First-principles data

[PBEsol] Ti at the (10-11)[1-210] symmetric tilt grain boundary in hcp Ru, 1.52 solute atoms per nm² (remark: the same calculation in r2SCAN missed its lab check): solute segregation energy from its most stable site in bulk Ru to the most favourable segregation site (negative for exothermic segregation) = -0.27 eV